Simulation summary

At the r2SCAN with a full core hole level, an O atom (neighbours Ga at 1.88 Å (which has 4 O), Zn at 1.94 Å (4 O), Zn at 2.14 Å (4 O), Zn at 2.20 Å (4 O)) in amorphous In-Ga-Zn oxide (In:Ga:Zn = 2:1:1) (defect-free, quenched sample 4, 1 eV broadening, energy scale calibrated to ZnO's measured peak) (remark: such values missed their lab check; a learned potential made the glass) shows an oxygen K-edge XAS onset (0.25 Mb cross-section threshold) of 532.08 eV, an O K-edge XAS centroid (528–548 eV) of 538.55 eV, an energy position of peak 1 of 3 in the O K-edge X-ray absorption near-edge structure of 534.3 eV, an energy of the 2nd of 3 peaks in the O K-edge XANES of 538.9 eV and an O K-edge XANES peak position (peak 3 of 3) of 543.2 eV.

At the r2SCAN with half a core hole level, the O atom (of those within 4 Å) whose 1s level changes most at an O vacancy (charge +2) in a-InGaZnO (In:Ga:Zn = 4:1:1) (remark: such values missed their lab check; a learned potential made the glass; some sites include a lasting rearrangement of the glass) shows an O K-edge XAS onset energy averaged over the 3 sites coordinated by 3 In (at a cross section of 0.25 Mb, broadened by 1 eV, aligned to the experimental ZnO peak) of 530.81 eV, an O K-edge XAS centroid (528–548 eV, 1 eV broadening, calibrated to the measured ZnO peak, averaged over 16 sites) of 538.50 eV, a centre of gravity of the oxygen K-edge X-ray absorption from 528 to 548 eV, with 1 eV broadening and the energy scale set by the measured ZnO peak, smallest of 16 site values of 538.04 eV, an O K-edge absorption centroid (528–548 eV, 1 eV broadening, calibrated to the measured ZnO peak, maximum over 16 sites) of 539.17 eV, a dispersion (1 s.d.) of oxygen K-edge X-ray absorption centroids across 16 sites of 0.32 eV and a normalized first moment of the O K-edge XAS (528 to 548 eV, 1 eV broadening, aligned to the measured ZnO peak), averaged across the 3 sites with bonds to 2 In and 1 Ga of 538.55 eV.

According to LAK with a full core hole on r2SCAN geometries, an O atom (of a hydroxyl; neighbours In at 2.17 Å (which has 6 O), In at 2.24 Å (6 O), In at 2.28 Å (6 O); H at 0.988 Å; 0.99 Å from the defect) at interstitial H (charge +1; as a hydroxyl; nearest metals In at 2.3 Å, Ga at 2.6 Å, In at 2.6 Å, In at 2.7 Å and Ga at 2.9 Å) in a-InGaZnO (In:Ga:Zn = 2:2:1) (1 eV line broadening, absolute energy scale set by the measured peak of ZnO) (remark: such values missed their lab check; a learned potential made the glass) has an oxygen K-edge XAS onset (0.25 Mb cross-section threshold) of 533.33 eV, an O K-edge XAS centroid (528–548 eV) of 539.36 eV, an energy position of peak 1 of 2 in the O K-edge X-ray absorption near-edge structure of 535.1 eV and an energy of the 2nd of 2 peaks in the O K-edge XANES of 539.5 eV.

According to r2SCAN with a full core hole, an O atom (neighbours Zn at 1.92 Å (which has 4 O), Zn at 1.98 Å (4 O), In at 2.03 Å (5 O)) in a-InGaZnO (In:Ga:Zn = 1:3:6) (defect-free melt-quenched model 4, after rearrangement to a lower-energy configuration, 1 eV broadening, energies calibrated against the measured peak of ZnO) (remark: such values missed their lab check; a learned potential made the glass) has an oxygen K-edge XAS onset (0.25 Mb cross-section threshold) of 531.35 eV, an O K-edge XAS centroid (528–548 eV) of 538.49 eV, an energy position of peak 1 of 4 in the O K-edge X-ray absorption near-edge structure of 533.1 eV, an energy of the 2nd of 4 peaks in the O K-edge XANES of 536.7 eV, an O K-edge XANES peak position (peak 3 of 4) of 542.6 eV and an O K-edge XANES peak energy (peak 4 of 4) of 546.7 eV.

At the r2SCAN with a full core hole level, an O atom (neighbours Ga at 1.84 Å (which has 4 O), Ga at 2.09 Å (5 O), Zn at 2.25 Å (5 O), In at 2.25 Å (6 O)) in InGaZnO4 (amorphous) (defect-free, melt-quenched sample 1, broadened by 1 eV, energy scale aligned to the experimental peak of ZnO) (remark: such values missed their lab check; a learned potential made the glass) shows an oxygen K-edge XAS onset (0.25 Mb cross-section threshold) of 532.17 eV, an O K-edge XAS centroid (528–548 eV) of 538.31 eV, an energy position of peak 1 of 2 in the O K-edge X-ray absorption near-edge structure of 533.6 eV and an energy of the 2nd of 2 peaks in the O K-edge XANES of 538.7 eV.

According to r2SCAN with half a core hole, an O atom (neighbours In at 2.08 Å (which has 5 O), In at 2.28 Å (6 O), In at 2.32 Å (6 O), In at 2.52 Å (6 O)) in In2O3 (amorphous) (defect-free, melt-quenched sample 2, broadened by 1 eV, energy scale aligned to the experimental peak of ZnO) (remark: such values missed their lab check; a learned potential made the glass) has an oxygen K-edge XAS onset (0.25 Mb cross-section threshold) of 530.81 eV, an O K-edge XAS centroid (528–548 eV) of 537.75 eV, an energy position of peak 1 of 4 in the O K-edge X-ray absorption near-edge structure of 532.6 eV, an energy of the 2nd of 4 peaks in the O K-edge XANES of 534.4 eV, an O K-edge XANES peak position (peak 3 of 4) of 536.7 eV and an O K-edge XANES peak energy (peak 4 of 4) of 546.9 eV.

According to r2SCAN with half a core hole, an O atom (neighbours Ga at 1.88 Å (which has 4 O), Ga at 1.94 Å (4 O), In at 2.16 Å (5 O), Zn at 2.29 Å (4 O); 2.33 Å from the defect) at an O vacancy (charge +2; the missing O was bonded to 2 Ga and 1 Zn; nearest metals Zn at 2.2 Å, Ga at 2.3 Å, Ga at 2.3 Å, Ga at 3.0 Å and Ga at 3.2 Å) in a-InGaZnO (In:Ga:Zn = 1:2:1) (1 eV line broadening, absolute energy scale set by the measured peak of ZnO) (remark: such values missed their lab check; a learned potential made the glass) has an oxygen K-edge XAS onset (0.25 Mb cross-section threshold) of 532.73 eV, an O K-edge XAS centroid (528–548 eV) of 538.66 eV, an energy position of peak 1 of 2 in the O K-edge X-ray absorption near-edge structure of 535.1 eV and an energy of the 2nd of 2 peaks in the O K-edge XANES of 537.2 eV.

According to r2SCAN with half a core hole, an O atom (neighbours Zn at 1.85 Å (which has 4 O), Ga at 1.85 Å (4 O), Ga at 1.88 Å (4 O)) in amorphous In-Ga-Zn oxide (In:Ga:Zn = 1:3:2) (defect-free, quenched sample 4, 1 eV broadening, energy scale calibrated to ZnO's measured peak) (remark: such values missed their lab check; a learned potential made the glass) has an oxygen K-edge XAS onset (0.25 Mb cross-section threshold) of 533.03 eV, an O K-edge XAS centroid (528–548 eV) of 539.36 eV, an energy position of peak 1 of 2 in the O K-edge X-ray absorption near-edge structure of 535.2 eV and an energy of the 2nd of 2 peaks in the O K-edge XANES of 547.0 eV.

At the LAK with a full core hole on r2SCAN geometries level, the mean spectrum of 8 random O atoms in amorphous In-Ga-Zn oxide (In:Ga:Zn = 3:1:2) (defect-free, quenched sample 3, 1 eV broadening, energy scale calibrated to ZnO's measured peak) (remark: such values missed their lab check; a learned potential made the glass) shows an oxygen K-edge XAS onset (0.25 Mb cross-section threshold) of 531.78 eV, an O K-edge XAS centroid (528–548 eV) of 538.42 eV and an O K-edge XAS peak position (only peak) of 533.7 eV.

At the r2SCAN with half a core hole level, an O atom (neighbours Zn at 2.00 Å (which has 4 O), Zn at 2.06 Å (5 O), In at 2.12 Å (6 O), In at 2.36 Å (6 O)) in amorphous ternary oxide containing indium and zinc in a mole ratio of 1 to 1 (defect-free, melt-quenched sample 1, broadened by 1 eV, energy scale aligned to the experimental peak of ZnO) (remark: such values missed their lab check; a learned potential made the glass) shows an oxygen K-edge XAS onset (0.25 Mb cross-section threshold) of 531.73 eV, an O K-edge XAS centroid (528–548 eV) of 538.41 eV, an energy position of peak 1 of 3 in the O K-edge X-ray absorption near-edge structure of 534.2 eV, an energy of the 2nd of 3 peaks in the O K-edge XANES of 536.3 eV and an O K-edge XANES peak position (peak 3 of 3) of 546.1 eV.

At the r2SCAN with a full core hole level, an O atom (neighbours Ga at 1.81 Å (which has 4 O), Ga at 1.84 Å (5 O), Ga at 1.90 Å (5 O)) in Ga2O3 (amorphous) (defect-free, melt-quenched sample 1, broadened by 1 eV, energy scale aligned to the experimental peak of ZnO) (remark: such values missed their lab check; a learned potential made the glass) shows an oxygen K-edge XAS onset (0.25 Mb cross-section threshold) of 533.11 eV, an O K-edge XAS centroid (528–548 eV) of 539.29 eV, an energy position of peak 1 of 2 in the O K-edge X-ray absorption near-edge structure of 534.9 eV and an energy of the 2nd of 2 peaks in the O K-edge XANES of 542.2 eV.

According to LAK with a full core hole on r2SCAN geometries, an O atom (neighbours In at 2.08 Å (which has 5 O), In at 2.19 Å (5 O), In at 2.21 Å (5 O), In at 2.27 Å (5 O)) in a-InGaZnO (In:Ga:Zn = 10:1:1) (defect-free, melt-quenched sample 1, broadened by 1 eV, energy scale aligned to the experimental peak of ZnO) (remark: such values missed their lab check; a learned potential made the glass) has an oxygen K-edge XAS onset (0.25 Mb cross-section threshold) of 531.31 eV, an O K-edge XAS centroid (528–548 eV) of 538.29 eV, an energy position of peak 1 of 2 in the O K-edge X-ray absorption near-edge structure of 532.9 eV and an energy of the 2nd of 2 peaks in the O K-edge XANES of 538.4 eV.

According to r2SCAN with half a core hole, an O atom (neighbours In at 2.07 Å (which has 5 O), In at 2.07 Å (5 O), In at 2.08 Å (6 O)) in a-InGaZnO (In:Ga:Zn = 3:1:1) (defect-free, melt-quenched sample 2, broadened by 1 eV, energy scale aligned to the experimental peak of ZnO) (remark: such values missed their lab check; a learned potential made the glass) has an oxygen K-edge XAS onset (0.25 Mb cross-section threshold) of 531.10 eV, an O K-edge XAS centroid (528–548 eV) of 538.43 eV, an energy position of peak 1 of 2 in the O K-edge X-ray absorption near-edge structure of 533.6 eV and an energy of the 2nd of 2 peaks in the O K-edge XANES of 540.2 eV.

At the r2SCAN with half a core hole level, an O atom (neighbours Zn at 1.91 Å (which has 4 O), Zn at 2.00 Å (4 O), Zn at 2.03 Å (5 O), In at 2.12 Å (5 O)) in a-InGaZnO (In:Ga:Zn = 5:1:3) (defect-free, melt-quenched sample 1, broadened by 1 eV, energy scale aligned to the experimental peak of ZnO) (remark: such values missed their lab check; a learned potential made the glass) shows an oxygen K-edge XAS onset (0.25 Mb cross-section threshold) of 531.99 eV, an O K-edge XAS centroid (528–548 eV) of 538.88 eV, an energy position of peak 1 of 3 in the O K-edge X-ray absorption near-edge structure of 536.8 eV, an energy of the 2nd of 3 peaks in the O K-edge XANES of 538.5 eV and an O K-edge XANES peak position (peak 3 of 3) of 544.4 eV.

According to r2SCAN with a full core hole, an O atom (neighbours Ga at 1.87 Å (which has 4 O), Zn at 2.01 Å (4 O), In at 2.09 Å (5 O); 2.37 Å from the defect) at an O vacancy (charge +2; the missing O was bonded to 2 In and 1 Zn; nearest metals Zn at 2.1 Å, In at 2.4 Å, In at 2.4 Å, Zn at 3.0 Å and In at 3.3 Å) in a-InGaZnO (In:Ga:Zn = 5:1:6) (1 eV line broadening, absolute energy scale set by the measured peak of ZnO) (remark: such values missed their lab check; a learned potential made the glass; includes a lasting rearrangement of the glass) has an oxygen K-edge XAS onset (0.25 Mb cross-section threshold) of 531.64 eV, an O K-edge XAS centroid (528–548 eV) of 538.45 eV, an energy position of peak 1 of 3 in the O K-edge X-ray absorption near-edge structure of 532.7 eV, an energy of the 2nd of 3 peaks in the O K-edge XANES of 537.3 eV and an O K-edge XANES peak position (peak 3 of 3) of 544.4 eV.

At the r2SCAN with half a core hole level, an O atom (neighbours Ga at 1.84 Å (which has 4 O), Ga at 1.87 Å (5 O), Zn at 2.02 Å (4 O)) in a-InGaZnO (In:Ga:Zn = 1:1:2) (defect-free, melt-quenched sample 4, broadened by 1 eV, energy scale aligned to the experimental peak of ZnO) (remark: such values missed their lab check; a learned potential made the glass) shows an oxygen K-edge XAS onset (0.25 Mb cross-section threshold) of 532.54 eV, an O K-edge XAS centroid (528–548 eV) of 539.08 eV, an energy position of peak 1 of 3 in the O K-edge X-ray absorption near-edge structure of 535.8 eV, an energy of the 2nd of 3 peaks in the O K-edge XANES of 538.8 eV and an O K-edge XANES peak position (peak 3 of 3) of 541.5 eV.